Calculated properties

compound	system	theory	remark	result
AlSb (F-43m) with 6.25% of the Sb atoms replaced by C (1.1×10²¹ cm⁻³)	periodically arranged neutral impurities, cell dimensions from r2SCAN+rVV10 for the undoped crystal, no spin-orbit interaction	TASK on r²SCAN geometries	not checked against measurements	hole–dopant scattering potential (rms matrix element × cell volume) for states 0.72 Å⁻¹ apart and 0.22 eV from the band edge 140 eV Å³
InAlP2 (P-4m2) with Zn on 6.25% of the Al sites (6.8×10²⁰ cm⁻³)	ordered alloy, periodic array of neutral dopants, at the undoped r2SCAN lattice, no spin-orbit coupling	r²SCAN	not checked against measurements	hole–dopant scattering potential (rms matrix element × cell volume) for states 0.55 Å⁻¹ apart and 0.19 eV from the band edge 42 eV Å³